Computed values

| Crystal | Space group | System | Theory | Result |
|---|---|---|---|---|
| monoclinic La3Si2O8Cl | C2/c | 300 K | DFT (r2SCAN) | cubic forces at classical thermal displacements percent of harmonic 14; four phonon percent of heat carrying phonons scattering 14; tunnelling percent of conductivity 27 |
| hexagonal Nb3Se4 | P63/m | - | DFT (r2SCAN) | phonon-limited resistivity at 300 K 380.0 μΩ cm |
| NiAlCr4S8 | F-43m | - | r2SCAN and HSE06 | elastic constant (C11) 156 GPa; elastic constant (C12) 65.0 GPa; elastic constant (C44) 52.1 GPa |
| triclinic Cr(SO4)F | P-1 | - | r2SCAN+U and HSE06 | electronic permittivity 2.94; ionic permittivity 3.27; refractive index 1.72; birefringence 0.077; reflectance below the gap 0.069; electronic polarisability 7.69 Å³ per formula unit |